At the HSE06 level, a Cl atom occupying a Se lattice site in PdSe2 [P21/c, no. 14] (remark: further charges may be stable) shows a trap level E_t − E_v (-1/0) of 0.69 eV and a trap depth E_c − E_t (-1/0) of 0.35 eV. At the r2SCAN+rVV10 level, a random solid solution of Mg0.371Cd0.629Se [F-43m, no. 216] shows a mixing energy of 1.8 meV per atom, an alloy interaction parameter of 0.015 eV per shared site, a density ρ of 4.79 g/cm³ and an excess volume relative to Vegard's law of -0.1 %.